one He atom on free-standing monolayer 1H-MoS2 with a vacancy of one Mo and all its six S neighbours by HSE06-D3(BJ) on r²SCAN+rVV10 geometries (remark: r2SCAN+rVV10 missed its lab check on the few such cases measured) => adsorption energy (in its physisorption well, negative if bound) -0.023 eV
clean (110)-oriented AlSb surface, reaction As4(g) → As4* (adsorption of a growth species), surface supercell of 1.61 nm² by rev-vdW-DF2//r²SCAN+rVV10 (remark: not checked against measurements) => adsorption energy (negative if bound) -0.89 eV
atomic F on the Ru/Si-terminated CsCl-type RuSi(110) surface, F areal density 1.4 nm⁻², minimum-energy site by r²SCAN+rVV10 on rescaled rev-vdW-DF2 geometries (remark: the same calculation in rev-vdW-DF2 missed its lab check on pure metals) => adsorption energy (F taken from gaseous HF minus ½ H2, negative if exothermic) -0.99 eV
atomic H on the Mo(111) surface, 1.9 H atoms/nm², most stable site by r²SCAN+rVV10 on rescaled rev-vdW-DF2 geometries (remark: the same calculation in rev-vdW-DF2 missed its lab check on pure metals) => adsorption energy (H taken from gaseous ½ H2, negative if exothermic) -0.70 eV
atomic Si on the ferromagnetic Ni(100) surface, Si areal density 1.8 nm⁻², minimum-energy site by r²SCAN+rVV10 on rescaled rev-vdW-DF2 geometries (remark: the same calculation in rev-vdW-DF2 missed its lab check on pure metals) => adsorption energy (Si taken from solid Si, negative if exothermic) -1.24 eV
single HCl molecule + free-standing graphene with a 6-atom, single-hexagon pore by RPBE-D3(0) on r²SCAN+rVV10 geometries (remark: r2SCAN+rVV10 missed its lab check on the few such cases measured; the molecule can also react with the sheet) => adsorption energy (in its physisorption well, negative if bound) -0.235 eV
clean (110)-oriented InP surface, reaction InCH3(g) → InCH3* (adsorption of a growth species), surface supercell of 1.47 nm² by HSE06-D3(BJ)//r²SCAN+rVV10 (remark: not checked against measurements) => adsorption energy (negative if bound) -2.01 eV
atomic H on the Si-terminated ZrSi2(021) surface, axes c < a < b, 1.6 H atoms/nm², most stable site by RPBE on rescaled rev-vdW-DF2 geometries (remark: the same calculation in rev-vdW-DF2 missed its lab check on pure metals) => adsorption energy (H taken from gaseous ½ H2, negative if exothermic) -0.37 eV